When Pt_Rh in Mg-Rh compound MgRh2 in Fd-3m (1 of 16 replaced) is calculated with WC (remark: doubtful: it includes the strain energy of another functional's geometry), the substitutional energy is -0.6 eV.
We ran r²SCAN+D3(BJ)-ATM on the Nb-Mo-Sn compound Nb5MoSn2 in P-4m2 and found that its E_f is -0.2 eV per atom.
We ran PET-OMat-S (machine-learned potential) on Mg5S3Se2 in Immm and found that its atomic volume is 19 Å^3/atom.
When the Ti-Rh compound Ti2Rh3 in I4/mmm is calculated with DFT-HSE06, the DOS within ~0.2 eV of E_F is 0.579 states/eV per atom.